Relaxed structures from a DFT study of Au on Ga's site at the Ga core of the 90° Shockley partial in GaAs (F-43m)

They can include metastable forms and reference structures, such as a clean host or a free molecule. Learned potentials proposed many of the starting structures, and made any amorphous part.

The defect in the dipole's cell (As288AuGa287, charge -2), relaxed in r2SCAN:
576
Lattice="19.6274 -19.6999 0.0151 21.968 19.6999 -0.0305 0 0 16.0337" pbc="T T T"
As 20.431 -16.829 0.01
Ga 22.722 -15.989 0.009
As 15.683 -13.532 0.01
Ga 18.006 -12.71 0.012
As 10.984 -10.25 0.021
As 17.972 -10.25 0.009
Ga 20.291 -9.432 0.006
As 20.327 -6.972 0.007
As 27.2 -6.988 -0.001
Ga 29.503 -6.2 0.018
Ga 15.703 -6.137 0
Ga 22.642 -6.148 0.003
As 15.834 -3.682 -0.002
As 22.766 -3.687 0.001
As 29.56 -3.742 0.011
Ga 3.784 -2.891 0.047
Ga 18.187 -2.87 0.002
Ga 25.083 -2.858 -0.007
As 18.531 -0.424 0.001
Ga 1.125 0.408 0.024
As 35.447 2.825 0.004
As 21.138 2.872 -0.004
As 14.351 2.989 -0.008
Ga 16.629 3.743 0
Ga 23.468 3.713 -0.008
Ga 37.761 3.71 -0.011
As 30.603 6.113 0.03
As 16.704 6.18 0.005
As 23.581 6.165 -0.003
Ga 18.996 6.987 -0.003
Ga 25.911 6.988 0
Ga 32.943 6.967 0
As 12.13 9.408 -0.013
As 19.016 9.434 0.001
As 25.948 9.443 -0.001
Ga 14.425 10.201 0.025
Ga 21.313 10.263 -0.007
Ga 28.274 10.291 0.01
As 21.273 12.716 -0.013
As 28.256 12.745 0.003
Ga 16.684 13.463 -0.01
Ga 23.578 13.546 -0.008
Ga 18.844 16.797 -0.022
As 3.451 -0.42 0.098
Ga 7.875 0.375 0.123
Ga 30.588 3.629 0.083
As 14.4 12.642 0.066
Ga 31.868 -3.013 0.21
Ga 13.869 0.604 0.273
As 32.424 -0.626 0.715
Ga 11.62 0.576 1.309
As 34.718 -0.612 1.748
Ga 12.17 -6.04 1.941
As 12.232 -3.564 1.857
As 28.787 -0.47 1.948
Ga 24.324 0.433 1.933
As 10.958 2.916 1.898
Ga 8.698 7.01 1.946
As 16.984 -16.818 2.012
Ga 19.292 -15.989 2.016
As 19.173 -13.534 2.013
As 26.041 -13.502 1.989
Ga 14.476 -12.741 2.016
Ga 21.478 -12.713 2.01
As 14.469 -10.26 2.008
As 21.44 -10.257 2.008
As 28.304 -10.256 1.989
Ga 30.612 -9.51 2.001
Ga 9.822 -9.362 2.028
Ga 16.803 -9.431 2.014
Ga 23.741 -9.429 2.008
As 30.604 -7.081 2.007
As 16.843 -6.963 2.019
As 23.77 -6.976 2.006
As 9.825 -6.882 2.009
Ga 26.073 -6.171 2.001
Ga 19.177 -6.15 2.012
As 4.994 -3.656 2.01
As 19.309 -3.689 2.017
As 26.167 -3.713 1.998
Ga 35.103 -3.03 2.006
Ga 21.642 -2.854 2.002
Ga 28.469 -2.927 2.011
Au 7.375 -2.846 2.039
Ga 14.661 -2.82 1.981
As 21.971 -0.405 1.984
Ga 17.486 0.403 2.031
Ga 39.28 0.427 1.972
As 4.219 2.897 2.001
As 17.708 2.862 2.004
As 24.636 2.879 1.986
Ga 34.16 3.577 2.008
Ga 20.008 3.694 2.003
Ga 27.008 3.681 1.996
Ga 6.485 3.751 1.958
Ga 13.198 3.805 1.971
As 20.119 6.147 2.002
As 27.09 6.149 1.999
As 34.104 6.075 1.994
As 13.264 6.229 2.002
Ga 15.566 6.977 2.01
Ga 22.425 6.983 2.001
Ga 29.438 6.964 2.039
As 15.576 9.415 2.025
As 22.459 9.434 2
As 29.467 9.447 2.012
Ga 17.865 10.237 2.007
Ga 24.771 10.271 1.999
As 17.826 12.686 2.006
As 24.748 12.717 1.993
Ga 20.113 13.522 1.995
Ga 27.054 13.624 1.995
As 19.994 15.976 1.983
Ga 22.278 16.81 1.98
As 21.959 19.272 1.987
Ga 32.888 -6.303 2.113
As 15.201 -0.408 2.063
Ga 4.683 0.456 2.074
As 31.709 2.775 2.135
As 32.852 -3.871 2.234
As 6.992 -0.343 2.237
Ga 31.034 0.401 2.446
As 11.749 -0.383 3.641
Ga 11.174 -2.785 3.947
As 38.079 -0.431 3.916
Ga 27.646 0.413 3.903
Ga 35.701 0.414 3.882
Ga 9.856 3.806 3.927
As 9.846 6.239 3.943
As 20.44 -16.827 4.02
Ga 22.73 -15.986 4.024
As 15.68 -13.544 4.014
As 22.615 -13.535 4.02
Ga 18.004 -12.719 4.015
Ga 24.909 -12.719 4.008
As 10.984 -10.259 4.023
As 17.975 -10.259 4.013
As 24.864 -10.271 4.009
Ga 27.159 -9.477 3.998
Ga 13.306 -9.381 4.005
Ga 20.292 -9.439 4.012
As 20.33 -6.98 4.01
As 27.158 -7.042 4.005
As 13.326 -6.896 3.981
Ga 29.466 -6.332 4.01
Ga 15.679 -6.107 4.021
Ga 22.641 -6.149 4.007
Ga 8.706 -5.943 4.041
As 29.459 -3.916 3.999
As 36.23 -3.768 4.031
As 22.763 -3.693 4.002
As 15.782 -3.641 4.03
As 8.759 -3.482 4.037
Ga 3.772 -2.9 3.971
Ga 25.075 -2.87 3.998
Ga 18.157 -2.85 4.017
As 3.443 -0.428 4.005
As 25.347 -0.417 3.973
Ga 1.14 0.414 3.998
Ga 14.035 0.384 4.05
Ga 20.867 0.423 4.023
As 28.149 2.835 4.023
As 14.279 2.861 3.959
As 21.152 2.874 4.003
As 35.419 2.856 3.996
As 7.568 3.039 4.003
Ga 16.57 3.677 4.002
Ga 23.483 3.71 3.995
Ga 37.759 3.699 3.978
As 16.675 6.133 4.012
As 23.596 6.17 3.999
Ga 12.134 7.017 4.003
Ga 18.973 6.958 4.005
Ga 25.928 7.004 4
Ga 32.945 6.953 4.006
As 12.127 9.445 4.009
As 19.005 9.41 4.007
As 25.976 9.47 3.995
Ga 14.436 10.193 4.037
Ga 21.302 10.25 4.003
Ga 28.308 10.343 4.003
As 21.265 12.704 4
As 28.323 12.821 3.98
Ga 16.685 13.482 4.018
Ga 23.569 13.536 3.988
As 23.43 15.988 3.997
Ga 18.847 16.816 3.981
As 18.521 -0.406 4.075
Ga 30.572 3.621 4.129
As 30.598 6.106 4.07
As 14.419 12.623 4.077
Ga 31.669 -3.042 4.238
Ga 8.029 0.64 4.244
As 31.156 -0.637 4.762
Ga 10.266 0.595 5.3
As 28.853 -0.617 5.761
As 34.777 -0.479 5.928
Ga 39.255 0.416 5.932
As 10.935 2.914 5.906
As 16.961 -16.827 6.017
Ga 19.277 -16.001 6.02
As 19.163 -13.543 6.023
As 26.036 -13.491 6.033
Ga 14.513 -12.701 6.018
Ga 21.471 -12.719 6.024
As 21.432 -10.263 6.02
As 28.306 -10.26 6.003
As 14.49 -10.236 6.004
Ga 30.606 -9.486 6.03
Ga 9.831 -9.393 6.037
Ga 16.82 -9.423 6.015
Ga 23.733 -9.441 6.011
As 30.601 -7.054 6.038
As 16.86 -6.964 6.009
As 23.756 -6.99 6.013
As 9.843 -6.919 6.03
Ga 26.06 -6.2 6.011
Ga 12.182 -6.054 6.015
Ga 19.19 -6.15 6.013
As 26.128 -3.753 6.009
As 5.024 -3.68 5.982
As 19.322 -3.694 6.008
As 12.267 -3.57 6.021
Ga 28.425 -3.022 5.983
Ga 21.653 -2.86 6.008
Ga 35.075 -2.943 6.018
Ga 7.366 -2.823 5.974
As 21.987 -0.413 6.017
Ga 4.478 0.395 6.041
Ga 24.303 0.444 5.997
As 4.233 2.871 6.011
As 17.693 2.864 6.012
As 24.619 2.888 6.007
Ga 13.22 3.705 5.97
Ga 20.008 3.689 6.004
Ga 26.975 3.708 6
Ga 34.239 3.691 6.037
Ga 6.491 3.768 6.029
As 20.121 6.148 6.008
As 13.252 6.158 5.991
As 27.078 6.167 6.011
As 34.158 6.152 6.009
Ga 8.705 6.999 5.965
Ga 15.548 6.954 6.018
Ga 22.433 6.983 6.002
Ga 29.422 6.988 6.045
As 15.57 9.397 6.038
As 22.471 9.44 6.004
As 29.461 9.461 6.015
Ga 17.863 10.219 6.012
Ga 24.789 10.272 5.998
As 17.834 12.665 6.011
As 24.76 12.728 5.991
Ga 20.113 13.527 6.001
Ga 27.084 13.57 5.977
As 19.99 15.984 5.995
Ga 22.274 16.82 5.992
As 21.973 19.283 5.966
Ga 32.896 -6.292 6.091
Ga 14.655 -2.791 6.071
As 6.761 -0.407 6.081
Ga 17.319 0.417 6.073
As 31.909 2.828 6.149
As 32.862 -3.857 6.169
As 14.933 -0.336 6.199
Ga 32.549 0.445 6.453
As 10.194 -0.392 7.625
Ga 10.819 -2.783 7.906
As 25.506 -0.416 7.938
Ga 27.897 0.424 7.897
Ga 35.929 0.387 7.887
Ga 9.866 3.761 7.923
As 20.434 -16.83 8.028
Ga 22.729 -16.005 8.025
As 15.684 -13.535 8.026
As 22.623 -13.542 8.026
Ga 18.006 -12.712 8.028
Ga 24.902 -12.674 8.024
As 10.991 -10.263 8.04
As 17.974 -10.252 8.024
As 24.875 -10.229 8.021
Ga 13.322 -9.418 8.016
Ga 20.292 -9.432 8.024
Ga 27.18 -9.438 8.007
As 20.329 -6.972 8.022
As 27.199 -6.989 8.017
As 13.369 -6.949 7.992
Ga 29.502 -6.201 8.035
Ga 8.613 -6.114 8.027
Ga 15.713 -6.141 8.019
Ga 22.643 -6.147 8.019
As 36.218 -3.795 8.007
As 8.509 -3.662 8.036
As 15.854 -3.686 8.02
As 22.768 -3.687 8.016
As 29.557 -3.743 8.027
Ga 3.835 -2.872 8.006
Ga 18.202 -2.868 8.022
Ga 25.085 -2.858 8.009
As 18.536 -0.422 8.018
As 38.223 -0.439 7.968
Ga 1.114 0.407 8.037
Ga 20.852 0.426 8.001
As 35.448 2.822 8.019
As 7.623 2.874 8.002
As 21.14 2.875 8.013
As 28.185 2.862 7.981
As 14.354 2.995 8.008
Ga 16.634 3.746 8.016
Ga 23.47 3.715 8.01
Ga 37.761 3.708 8.005
As 30.604 6.11 8.044
As 9.835 6.2 7.964
As 16.707 6.183 8.022
As 23.583 6.169 8.013
Ga 12.132 6.972 7.993
Ga 19 6.992 8.014
Ga 25.913 6.988 8.016
Ga 32.947 6.955 8.018
As 12.128 9.406 8.004
As 19.022 9.438 8.018
As 25.951 9.446 8.011
Ga 14.424 10.2 8.042
Ga 21.321 10.269 8.008
Ga 28.28 10.276 8.021
As 21.284 12.723 8.005
As 28.254 12.736 8.001
Ga 16.683 13.463 8.008
Ga 23.592 13.549 7.997
As 23.482 16.003 7.988
Ga 18.841 16.795 8
As 3.454 -0.419 8.09
Ga 7.898 0.382 8.07
Ga 30.588 3.627 8.1
As 14.399 12.641 8.084
Ga 31.866 -3.013 8.227
Ga 13.881 0.609 8.287
As 32.422 -0.626 8.731
Ga 11.632 0.595 9.319
As 34.715 -0.613 9.763
As 12.253 -3.569 9.865
Ga 24.326 0.433 9.949
As 10.964 2.923 9.911
As 16.985 -16.819 10.029
Ga 19.294 -15.99 10.034
As 19.172 -13.536 10.03
As 26.041 -13.51 10.008
Ga 14.478 -12.748 10.032
Ga 21.479 -12.718 10.028
As 14.476 -10.268 10.025
As 21.441 -10.26 10.025
As 28.302 -10.262 10.007
Ga 30.61 -9.513 10.018
Ga 9.828 -9.388 10.043
Ga 16.809 -9.435 10.031
Ga 23.739 -9.426 10.026
As 30.601 -7.084 10.024
As 16.853 -6.968 10.035
As 23.769 -6.974 10.023
As 9.839 -6.902 10.028
Ga 26.073 -6.171 10.018
Ga 12.188 -6.051 9.958
Ga 19.185 -6.15 10.029
As 5.031 -3.665 10.039
As 19.323 -3.69 10.034
As 26.166 -3.713 10.014
Ga 35.095 -3.032 10.023
Ga 21.651 -2.853 10.019
Ga 28.468 -2.928 10.028
Ga 14.689 -2.816 9.995
As 28.787 -0.471 9.964
As 21.974 -0.404 10.001
Ga 17.495 0.408 10.049
Ga 39.277 0.426 9.989
As 4.237 2.864 10.018
As 17.713 2.867 10.021
As 24.637 2.879 10.003
Ga 34.161 3.568 10.024
Ga 6.493 3.743 9.982
Ga 20.014 3.7 10.02
Ga 27.009 3.679 10.013
Ga 13.205 3.81 9.987
As 27.09 6.147 10.015
As 34.109 6.062 10.009
As 13.265 6.232 10.019
As 20.126 6.156 10.019
Ga 8.699 7.003 9.965
Ga 15.568 6.979 10.027
Ga 22.434 6.993 10.018
As 15.578 9.416 10.041
As 22.474 9.45 10.017
As 29.467 9.439 10.028
Ga 17.867 10.239 10.024
Ga 24.791 10.281 10.016
As 17.83 12.688 10.022
As 24.767 12.739 10.01
Ga 20.118 13.524 10.011
Ga 27.093 13.577 10.014
As 20.007 15.977 9.998
Ga 22.296 16.812 9.994
As 21.961 19.27 10.003
Ga 32.885 -6.305 10.13
Ga 7.365 -2.804 10.076
As 15.208 -0.402 10.079
Ga 4.653 0.409 10.085
Ga 29.44 6.955 10.055
As 7.036 -0.346 10.226
As 31.709 2.773 10.152
As 32.845 -3.873 10.251
Ga 31.033 0.399 10.463
As 11.742 -0.364 11.657
Ga 11.197 -2.764 11.926
As 38.077 -0.432 11.932
Ga 27.646 0.411 11.921
Ga 35.699 0.413 11.899
Ga 9.852 3.784 11.945
As 20.442 -16.829 12.037
Ga 22.738 -16.004 12.045
As 15.68 -13.546 12.032
As 22.618 -13.548 12.033
Ga 18.004 -12.72 12.032
Ga 24.907 -12.72 12.024
As 10.995 -10.279 12.032
As 17.976 -10.261 12.031
As 24.862 -10.271 12.024
Ga 27.158 -9.48 12.016
Ga 13.313 -9.39 12.018
Ga 20.293 -9.439 12.028
As 20.332 -6.981 12.028
As 27.156 -7.044 12.022
As 13.339 -6.904 11.994
Ga 29.465 -6.333 12.028
Ga 15.691 -6.111 12.034
Ga 22.642 -6.148 12.025
Ga 8.692 -5.999 12.039
As 29.457 -3.917 12.017
As 36.227 -3.769 12.043
As 22.765 -3.693 12.022
As 15.799 -3.645 12.04
As 8.711 -3.496 12.034
Ga 3.802 -2.886 12.048
Ga 25.076 -2.87 12.016
Ga 18.171 -2.849 12.03
As 3.449 -0.427 12.042
As 25.347 -0.417 11.99
Ga 1.133 0.412 12.016
Ga 20.869 0.424 12.039
As 28.149 2.834 12.04
As 14.279 2.862 11.976
As 21.153 2.875 12.02
As 35.419 2.854 12.014
As 7.567 2.99 12.015
Ga 16.571 3.678 12.019
Ga 23.484 3.71 12.012
Ga 37.759 3.697 11.996
As 16.677 6.135 12.028
As 9.84 6.222 11.961
As 23.596 6.17 12.016
Ga 32.949 6.937 12.018
Ga 12.129 7.008 12.021
Ga 18.975 6.961 12.022
Ga 25.928 6.999 12.017
As 12.124 9.438 12.026
As 19.009 9.413 12.023
As 25.973 9.466 12.017
Ga 21.307 10.253 12.021
Ga 28.309 10.315 12.026
As 21.272 12.708 12.015
As 28.314 12.795 12.018
Ga 16.683 13.48 12.033
Ga 23.579 13.536 12.015
As 23.459 15.989 12.004
Ga 18.843 16.815 11.99
As 18.525 -0.405 12.092
Ga 14.041 0.384 12.065
Ga 30.572 3.618 12.147
As 30.599 6.101 12.088
Ga 14.432 10.189 12.053
As 14.417 12.62 12.093
Ga 31.666 -3.042 12.256
Ga 8.056 0.594 12.331
As 31.155 -0.637 12.78
Ga 10.295 0.578 13.376
As 28.852 -0.618 13.779
As 34.776 -0.479 13.946
Ga 39.256 0.416 13.947
As 10.932 2.913 13.93
As 16.961 -16.827 14.034
Ga 19.277 -16.001 14.039
As 19.163 -13.543 14.039
As 26.037 -13.497 14.041
Ga 14.513 -12.702 14.036
Ga 21.47 -12.72 14.036
As 21.431 -10.264 14.034
As 28.306 -10.262 14.019
As 14.489 -10.236 14.023
Ga 30.606 -9.487 14.047
Ga 9.834 -9.405 14.029
Ga 16.82 -9.423 14.032
Ga 23.732 -9.44 14.028
As 16.86 -6.964 14.027
As 23.756 -6.989 14.031
As 9.853 -6.934 14.02
Ga 26.059 -6.2 14.028
Ga 12.186 -6.054 14.014
Ga 19.19 -6.15 14.03
As 26.128 -3.753 14.028
As 5.008 -3.689 14.049
As 19.321 -3.694 14.027
As 12.263 -3.569 14.007
Ga 28.425 -3.022 14.002
Ga 21.652 -2.86 14.027
Ga 35.075 -2.943 14.033
As 21.987 -0.413 14.035
Ga 24.303 0.443 14.014
As 4.235 2.868 14.036
As 17.691 2.862 14.029
As 24.619 2.887 14.024
Ga 13.219 3.702 13.99
Ga 20.006 3.688 14.021
Ga 26.976 3.707 14.017
Ga 6.496 3.761 14.043
As 20.12 6.147 14.025
As 13.251 6.155 14.009
As 27.078 6.165 14.029
As 34.158 6.151 14.028
Ga 8.705 6.995 13.983
Ga 15.546 6.952 14.034
Ga 22.431 6.98 14.021
As 22.469 9.437 14.023
As 29.461 9.457 14.04
Ga 17.862 10.218 14.027
Ga 24.786 10.268 14.023
As 17.832 12.664 14.024
As 24.755 12.723 14.019
Ga 20.112 13.527 14.017
Ga 27.078 13.562 14.024
As 19.987 15.984 13.997
Ga 22.269 16.82 13.999
As 21.974 19.284 13.985
As 30.6 -7.055 14.055
Ga 32.895 -6.292 14.107
Ga 7.349 -2.846 14.056
Ga 14.653 -2.791 14.062
As 6.757 -0.425 14.14
Ga 4.478 0.391 14.09
Ga 17.316 0.415 14.089
Ga 34.238 3.691 14.055
Ga 29.423 6.985 14.064
As 15.568 9.396 14.054
As 32.863 -3.858 14.185
As 14.93 -0.337 14.215
As 31.909 2.827 14.167
Ga 32.548 0.444 14.472
As 10.169 -0.418 15.672
Ga 10.798 -2.821 15.894
Ga 27.896 0.425 15.914
Ga 35.93 0.388 15.905
Ga 9.857 3.763 15.948
As 22.621 -13.531 16.038
Ga 24.905 -12.675 16.036
As 24.877 -10.23 16.034
Ga 13.316 -9.41 16.03
Ga 27.181 -9.437 16.023
As 13.359 -6.94 16.007
Ga 8.623 -6.106 16.006
As 36.221 -3.795 16.02
As 8.54 -3.7 16.024
As 25.505 -0.416 15.955
As 38.225 -0.437 15.984
Ga 20.848 0.423 16.018
As 7.618 2.88 16.012
As 28.185 2.863 15.999
As 9.838 6.202 15.982
Ga 12.133 6.974 16.011
As 23.438 15.999 15.995
